Calculations on monoclinic C7H2AgI3O2 in P2_1/c with r2SCAN+rVV10 yield a hole DOS mass mdh of 6.9 m0, a 300 K effective density of valence-band states NV of 4.6e+20 cm^-3 and a VB1–VB2 splitting of 0.00 eV.